Computed values

Compound & Symmetry & Functional & Bulk modulus K [GPa] \\
\hline
ordered Na0.8Li0.2I & R-3m & DFT (PBEsol) & 18 \\
Nb2FeZn3 & R-3m & DFT (PBEsol) & 163 \\
TiNb3Pd8 & Immm & DFT (PBEsol) & 210 \\
BaGaPO & P3m1 & MACE-MPA-0 (machine-learned potential) & 53 \\
Li2BaMg2Ga2 & R-3m & DFT (PBEsol) & 32 \\
ordered Sr0.5Ca0.5SO4 & P-3m1 & DFT (PBEsol) & 62 \\
ordered LiBa0.5Ca0.5As & P-3m1 & PET-OMat-S (machine-learned potential) & 40 \\
LaScS2 & R3m & DFT (PBEsol) & 93 \\
FeCo2PtN & P4/mmm & SevenNet-0 (machine-learned potential) & 189 \\
ordered Sc0.4In0.4Al0.2N & R-3m & DFT (PBEsol) & 206 \\
HfNbN2 & Pmm2 & PET-MAD-S 1.6 (machine-learned potential) & 263 \\
delafossite CuInO2 & R-3m & PET-OMAD-S (machine-learned potential) & 132 \\
GaBP2 & P3m1 & DFT (PBEsol) & 110 \\
ordered ScGa0.5Al1.5 & Pmm2 & DFT (PBEsol) & 90 \\
Rb2InSbTe4 & P2/m & PET-MAD-S 1.6 (machine-learned potential) & 28 \\
NbTi3Si4 & Pm & DFT (PBEsol) & 167 \\